Zr2FeGe (No. 11) by HSEsol (remark: doubtful: it relaxed to a cell whose proportions differ from the given one's by over 8%) -> average DOS within approximately ±0.2 eV of the Fermi level 0.266 states/eV per atom
Ca3Cd2Cu2As4 (No. 164), -1.5% (11-20) biaxial strain by DFT (PBEsol) -> mean atomic volume 20.5 A^3/atom